Fe₁₃Co₂ in C2/m
functional: DFT-r2SCAN
surface energy for the energetically favored orientation and termination: 2.38 J/m2
Φ (lowest-energy face, lowest-energy termination): 3.72 eV

U₃NbC₄ in Pm3̄m
functional: optB86b-vdW
surface energy for the energetically favored orientation and termination: 1.81 J/m2
Φ (lowest-energy face, lowest-energy termination): 2.53 eV

MgAuO2 in Cmmm
functional: DFT-r2SCAN
surface energy for the energetically favored orientation and termination: 0.62 J/m2
Φ (lowest-energy face, lowest-energy termination): 6.22 eV

Sc₅SbTe₅ in Cm
functional: DFT-r2SCAN
surface energy for the energetically favored orientation and termination: 0.62 J/m2
Φ (lowest-energy face, lowest-energy termination): 4.71 eV

Heusler ScNi2Sn in Fm-3m
functional: r2SCAN+rVV10
surface energy for the energetically favored orientation and termination: 1.56 J/m2

Y₃C₄ in P4/mnc
functional: DFT-r2SCAN
surface energy for the energetically favored orientation and termination: 1.14 J/m2
Φ (lowest-energy face, lowest-energy termination): 2.67 eV

Zr₄CuO₂ in Cmcm
functional: DFT-r2SCAN
surface energy for the energetically favored orientation and termination: 1.62 J/m2
Φ (lowest-energy face, lowest-energy termination): 3.37 eV

TlNb₆Te₈ in P3̄
functional: r2SCAN+rVV10
surface energy for the energetically favored orientation and termination: 0.37 J/m2
Φ (lowest-energy face, lowest-energy termination): 4.73 eV